PBEsol predicts that the (001) surface of C49 HfSi2 (space group Cmcm) (3.6 Å film) has a N(E) within ~0.2 eV of E_F of 0.623 states/eV per atom.